Computed values

crystal & system & method & remark & absolute ²H quadrupole coupling constant C_Q, averaged over 24 sites [MHz] & ²H nuclear quadrupole coupling constant C_Q (absolute value, minimum over 24 sites) [MHz] & highest absolute value of C_Q(²H) across 24 sites [MHz] & 1σ spread in the magnitude of C_Q(²H) across 24 sites [MHz] & size of the quadrupole coupling C_Q of ²H (mean over the 7 sites where it's bonded to 1 Ga and 1 Zn) [MHz] & size of the quadrupole coupling C_Q of ²H (mean over the 5 sites where it's bonded to 2 In) [MHz] \\
\hline
low-density a-InGaZnO4 (ρ = 5.53 g/cm³) & H on metal at an O vacancy holding one H (charge +1) & LAK on r2SCAN geometries & such values missed their lab check, which had only other elements; a learned potential made the glass; some sites aren't minima in HSE06; some sites include a lasting rearrangement of the glass & 0.064 & 0.032 & 0.086 & 0.014 & 0.069 & 0.055 \\